| Formula | Symmetry | Case | Functional | Result | measured |
|---|---|---|---|---|---|
| SrZrN2 | #166 | - | MACE-MPA-0 (machine-learned potential) | lowest optical phonon at the zone centre (negative if imaginary) 83.44 cm⁻¹ | - |
| B2NP | P-6m2 | - | r²SCAN+rVV10 | lowest optical phonon at the zone centre (negative if imaginary) -179.6 cm⁻¹ | - |
| InCuAl2O4 | #187 | - | PBE | lowest optical phonon at the zone centre (negative if imaginary) 57.59 cm⁻¹ | - |
| CaCd2S3 | #65 | - | PET-MAD-S 1.6 (machine-learned potential) | lowest optical phonon at the zone centre (negative if imaginary) -114.2 cm⁻¹ | - |
| Al6P4SbAs | #8 | - | PET-OMAD-S+D3(BJ) (machine-learned potential) | lowest optical phonon at the zone centre (negative if imaginary) 69.86 cm⁻¹ | - |
| CuAu-ordered GaAlAs2 | - | - | PBE+D3(BJ) | lowest optical phonon at the zone centre (negative if imaginary) 80.73 cm⁻¹ | - |
| otavite (CdCO3) | R-3c | - | PBE | lowest optical phonon at the zone centre (negative if imaginary) 94.87 cm⁻¹; mean electronic relative permittivity 3.322; long-wavelength refractive index (mean over directions) 1.823; birefringence (extraordinary less ordinary index) -0.253 | refractive index = 1.612 (otavite, calcite type, at 589 nm, along c) |
| Mg2SSe | #156 | - | PET-OMAD-S (machine-learned potential) | lowest optical phonon at the zone centre (negative if imaginary) 61.30 cm⁻¹ | - |
| stannite Cu2CdSnTe4 | - | - | PET-OMat-S+D3(BJ) (machine-learned potential) | lowest optical phonon at the zone centre (negative if imaginary) 32.61 cm⁻¹ | - |
| B20 CoSi | #198 | - | WC | lowest optical phonon at the zone centre (negative if imaginary) 197.9 cm⁻¹ | - |
| tetragonal CsO2 | - | -2% biaxial strain in the (001) plane | LDA | lowest optical phonon at the zone centre (negative if imaginary) 174.8 cm⁻¹ | - |
| TiAl | #187 | -1% biaxial strain in the (0001) plane | EAM (force field) | lowest optical phonon at the zone centre (negative if imaginary) 93.51 cm⁻¹ | - |